Calculated properties

Calculations on Fe_{Hf} in zircon-type HfSiO4 (most stable configuration of each charge state) with DD-r2SCAN (remark: the supercell may bias an open shell's anisotropy; not checked against measurements) yield a lowest principal value of the elastic dipole (positive if it expands the crystal) (charge -2, Fermi level at the valence band top) of 5.4 eV, a middle principal value of the elastic dipole (positive if it expands the crystal) (charge -2, Fermi level at the valence band top) of 5.4 eV and a highest principal value of the elastic dipole (positive if it expands the crystal) (charge -2, Fermi level at the valence band top) of 10.2 eV. Calculations on the Ti_{Mg}-V_{O} associate in MgO (most stable configuration of each charge state) with HSE06 hybrid DFT (remark: the supercell may bias an open shell's anisotropy; not checked against measurements) yield a lowest principal value of the elastic dipole (positive if it expands the crystal) (charge -1, Fermi level at the valence band top) of 5.0 eV, a middle principal value of the elastic dipole (positive if it expands the crystal) (charge -1, Fermi level at the valence band top) of 10.4 eV and a highest principal value of the elastic dipole (positive if it expands the crystal) (charge -1, Fermi level at the valence band top) of 10.4 eV. With DD-r2SCAN, we obtain for Nb_{Ge} in rutile GeO2 (most stable configuration of each charge state) (remark: the supercell may bias an open shell's anisotropy; not checked against measurements) a lowest principal value of the elastic dipole (positive if it expands the crystal) (charge 0) of 8.4 eV, a middle principal value of the elastic dipole (positive if it expands the crystal) (charge 0) of 16.0 eV and a highest principal value of the elastic dipole (positive if it expands the crystal) (charge 0) of 22.6 eV. Calculations on the La_{Hf}-La_{Hf} associate in HfO2 (Pca21) (most stable configuration of each charge state) with DD-r2SCAN (remark: the pair may not be bound; not checked against measurements) yield a lowest principal value of the elastic dipole (positive if it expands the crystal) (charge -2, Fermi level at the valence band top) of 36.0 eV, a middle principal value of the elastic dipole (positive if it expands the crystal) (charge -2, Fermi level at the valence band top) of 40.5 eV and a highest principal value of the elastic dipole (positive if it expands the crystal) (charge -2, Fermi level at the valence band top) of 55.5 eV. Calculations on the C_{i}-F_{i} associate in 4H-SiC (most stable configuration of each charge state) with DD-r2SCAN (remark: not checked against measurements) yield a lowest principal value of the elastic dipole (positive if it expands the crystal) (charge -3, Fermi level at the valence band top) of 13.8 eV, a middle principal value of the elastic dipole (positive if it expands the crystal) (charge -3, Fermi level at the valence band top) of 30.9 eV and a highest principal value of the elastic dipole (positive if it expands the crystal) (charge -3, Fermi level at the valence band top) of 45.5 eV. Calculations on Mg on Hf's site next to Ti on Hf's site in HfZrO4 (Pc) (an ordered alloy, in its lowest form at each charge) with r2SCAN meta-GGA (remark: not checked against measurements) yield a lowest principal value of the elastic dipole (positive if it expands the crystal) (charge -2, Fermi level at the valence band top) of -4.8 eV, a middle principal value of the elastic dipole (positive if it expands the crystal) (charge -2, Fermi level at the valence band top) of 0.4 eV and a highest principal value of the elastic dipole (positive if it expands the crystal) (charge -2, Fermi level at the valence band top) of 1.1 eV. With HSEsol, we obtain for the Ca_{La}-Ca_{La} associate in rhombohedral AlLaO3 (most stable configuration of each charge state) (remark: rough, as the host's stress is far from linear; the supercell may bias an open shell's anisotropy; not checked against measurements) a lowest principal value of the elastic dipole (positive if it expands the crystal) (charge -1, Fermi level at the valence band top) of -11.6 eV, a middle principal value of the elastic dipole (positive if it expands the crystal) (charge -1, Fermi level at the valence band top) of -2.9 eV and a highest principal value of the elastic dipole (positive if it expands the crystal) (charge -1, Fermi level at the valence band top) of 0.3 eV. With DD-r2SCAN, we obtain for the Mo_{In}-V_{In} associate in bixbyite In2O3 (most stable configuration of each charge state) (remark: not checked against measurements) a lowest principal value of the elastic dipole (positive if it expands the crystal) (charge 0) of -3.3 eV, a middle principal value of the elastic dipole (positive if it expands the crystal) (charge 0) of 0.2 eV and a highest principal value of the elastic dipole (positive if it expands the crystal) (charge 0) of 2.3 eV. With DD-r2SCAN, we obtain for the N_{C}-Sn_{C} associate in C (Fd-3m) (most stable configuration of each charge state) a lowest principal value of the elastic dipole (positive if it expands the crystal) (charge -1, Fermi level at the valence band top) of 28.9 eV, a middle principal value of the elastic dipole (positive if it expands the crystal) (charge -1, Fermi level at the valence band top) of 49.8 eV and a highest principal value of the elastic dipole (positive if it expands the crystal) (charge -1, Fermi level at the valence band top) of 84.0 eV. Calculations on the Ta_{Zr}-Y_{Zr} associate in monoclinic ZrO2 (P21/c) (most stable configuration of each charge state) with HSE06 hybrid DFT (remark: not checked against measurements) yield a lowest principal value of the elastic dipole (positive if it expands the crystal) (charge 0) of 0.6 eV, a middle principal value of the elastic dipole (positive if it expands the crystal) (charge 0) of 3.2 eV and a highest principal value of the elastic dipole (positive if it expands the crystal) (charge 0) of 5.7 eV. With HSE06 hybrid DFT, we obtain for Ir_{Ga} in CuAu-I ordered GaInAs2 (ordered alloy, lowest-energy configuration for each charge state) (remark: not checked against measurements) a lowest principal value of the elastic dipole (positive if it expands the crystal) (charge +2, Fermi level at the valence band top) of -3.0 eV, a middle principal value of the elastic dipole (positive if it expands the crystal) (charge +2, Fermi level at the valence band top) of 1.8 eV and a highest principal value of the elastic dipole (positive if it expands the crystal) (charge +2, Fermi level at the valence band top) of 1.8 eV. Calculations on the Al_{Si}-B_{Si} associate in sinoite (Si2N2O) (most stable configuration of each charge state) with HSE06 hybrid DFT (remark: the supercell may bias an open shell's anisotropy; not checked against measurements) yield a lowest principal value of the elastic dipole (positive if it expands the crystal) (charge 0) of -5.4 eV, a middle principal value of the elastic dipole (positive if it expands the crystal) (charge 0) of -0.4 eV and a highest principal value of the elastic dipole (positive if it expands the crystal) (charge 0) of 0.5 eV. Calculations on Cl_{i} in ZrSiO4 (I41/amd) (in the lowest-lying minimum on its diffusion path) with DFT (PBEsol) (remark: a rival form or path lies close; not checked against measurements) yield a lowest principal value of the elastic dipole (positive if it expands the crystal) (charge +1, Fermi level at the valence band top) of 6.5 eV, a middle principal value of the elastic dipole (positive if it expands the crystal) (charge +1, Fermi level at the valence band top) of 17.2 eV and a highest principal value of the elastic dipole (positive if it expands the crystal) (charge +1, Fermi level at the valence band top) of 20.2 eV. With r2SCAN meta-GGA, we obtain for the Mg_{Al}-N_{O} associate in theta-Al2O3 (most stable configuration of each charge state) (remark: the supercell may bias an open shell's anisotropy; not checked against measurements) a lowest principal value of the elastic dipole (positive if it expands the crystal) (charge +1, Fermi level at the valence band top) of 1.4 eV, a middle principal value of the elastic dipole (positive if it expands the crystal) (charge +1, Fermi level at the valence band top) of 16.0 eV and a highest principal value of the elastic dipole (positive if it expands the crystal) (charge +1, Fermi level at the valence band top) of 17.0 eV. With HSE06 hybrid DFT, we obtain for In_{P} in InP (most stable configuration of each charge state) (remark: the spin is unsure) a lowest principal value of the elastic dipole (positive if it expands the crystal) (charge 0) of 6.0 eV, a middle principal value of the elastic dipole (positive if it expands the crystal) (charge 0) of 7.2 eV and a highest principal value of the elastic dipole (positive if it expands the crystal) (charge 0) of 11.8 eV. With r2SCAN meta-GGA, we obtain for Be on Ga's site next to Be on Ga's site in wurtzite GaN (P63mc) (in its lowest form at each charge) (remark: not checked against measurements) a lowest principal value of the elastic dipole (positive if it expands the crystal) (charge -1, Fermi level at the valence band top) of -16.0 eV, a middle principal value of the elastic dipole (positive if it expands the crystal) (charge -1, Fermi level at the valence band top) of -15.6 eV and a highest principal value of the elastic dipole (positive if it expands the crystal) (charge -1, Fermi level at the valence band top) of -7.6 eV. Calculations on the Al_{Si}-Cu_{i} associate in quartz (SiO2) (P3221) (most stable configuration of each charge state) with DD-r2SCAN (remark: the supercell may bias an open shell's anisotropy; not checked against measurements) yield a lowest principal value of the elastic dipole (positive if it expands the crystal) (charge +1, Fermi level at the valence band top) of -0.9 eV, a middle principal value of the elastic dipole (positive if it expands the crystal) (charge +1, Fermi level at the valence band top) of 2.3 eV and a highest principal value of the elastic dipole (positive if it expands the crystal) (charge +1, Fermi level at the valence band top) of 7.5 eV. With DD-r2SCAN, we obtain for the La_{Ca}-F_{i} associate in CaF2 (Fm-3m) (most stable configuration of each charge state) (remark: the supercell may bias an open shell's anisotropy; not checked against measurements) a lowest principal value of the elastic dipole (positive if it expands the crystal) (charge +1, Fermi level at the valence band top) of 7.1 eV, a middle principal value of the elastic dipole (positive if it expands the crystal) (charge +1, Fermi level at the valence band top) of 10.5 eV and a highest principal value of the elastic dipole (positive if it expands the crystal) (charge +1, Fermi level at the valence band top) of 11.2 eV. Calculations on the Ga_{Si}-Cr_{i} associate in Si (most stable configuration of each charge state) with DD-r2SCAN yield a lowest principal value of the elastic dipole (positive if it expands the crystal) (charge +1, Fermi level at the valence band top) of 3.8 eV, a middle principal value of the elastic dipole (positive if it expands the crystal) (charge +1, Fermi level at the valence band top) of 6.4 eV and a highest principal value of the elastic dipole (positive if it expands the crystal) (charge +1, Fermi level at the valence band top) of 9.1 eV. With r2SCAN meta-GGA, we obtain for Mg on Ga's site next to S on P's site in zinc-blende GaP (F-43m) (in its lowest form at each charge) (remark: not checked against measurements) a lowest principal value of the elastic dipole (positive if it expands the crystal) (charge 0) of 3.3 eV, a middle principal value of the elastic dipole (positive if it expands the crystal) (charge 0) of 4.2 eV and a highest principal value of the elastic dipole (positive if it expands the crystal) (charge 0) of 4.2 eV. With r2SCAN meta-GGA, we obtain for Ir_{Sn} in rutile SnO2 (P42/mnm) (most stable configuration of each charge state) (remark: the supercell may bias an open shell's anisotropy; not checked against measurements) a lowest principal value of the elastic dipole (positive if it expands the crystal) (charge 0) of -5.6 eV, a middle principal value of the elastic dipole (positive if it expands the crystal) (charge 0) of -4.4 eV and a highest principal value of the elastic dipole (positive if it expands the crystal) (charge 0) of -2.8 eV. Calculations on a defect pair of substitutional vanadium and a monovacancy in Nb (in the lowest-lying minimum on its diffusion path) with RPBE (remark: the same calculation in PBEsol missed its lab check) yield a lowest principal value of the elastic dipole (positive if it expands the crystal) of -13.0 eV, a middle principal value of the elastic dipole (positive if it expands the crystal) of -13.0 eV and a highest principal value of the elastic dipole (positive if it expands the crystal) of -11.8 eV. Calculations on the Li_{Be}-Li_{Be} associate in wurtzite BeO (most stable configuration of each charge state) with HSE06 hybrid DFT (remark: not checked against measurements) yield a lowest principal value of the elastic dipole (positive if it expands the crystal) (charge +1, Fermi level at the valence band top) of 4.6 eV, a middle principal value of the elastic dipole (positive if it expands the crystal) (charge +1, Fermi level at the valence band top) of 21.5 eV and a highest principal value of the elastic dipole (positive if it expands the crystal) (charge +1, Fermi level at the valence band top) of 25.8 eV. Calculations on Ag_{i} in anatase (TiO2) (in the lowest-lying minimum on its diffusion path) with HSE06 hybrid DFT (remark: the supercell may bias an open shell's anisotropy; not checked against measurements) yield a lowest principal value of the elastic dipole (positive if it expands the crystal) (charge +2, Fermi level at the valence band top) of 11.1 eV, a middle principal value of the elastic dipole (positive if it expands the crystal) (charge +2, Fermi level at the valence band top) of 17.9 eV and a highest principal value of the elastic dipole (positive if it expands the crystal) (charge +2, Fermi level at the valence band top) of 17.9 eV.